When the C_O–Ta_Hf pair in ferroelectric orthorhombic HfO2 (q = +3, 3-coordinate O site, point group C1) is calculated with PBEsol at r²SCAN's lattice, the mean separation of the defect's carbon atom from 2 neighbouring oxygen atoms is 1.490 angstrom.